DFT results

Calculations on Mg3(PO4)2·8H2O in C2/c, No. 15 with r²SCAN+rVV10 yield a valence-band density-of-states effective mass of 16 m₀, an effective density of states in the valence band at 300 K of 1.6e+21 per cm³ and an E(VB) − E(VB−1) of 0.00 eV.
With r²SCAN+rVV10, we obtain for SiTe2 in P2_1/c, No. 14 a valence-band density-of-states effective mass of 0.50 m₀, an effective density of states in the valence band at 300 K of 8.9e+18 per cm³ and an E(VB) − E(VB−1) of 0.17 eV.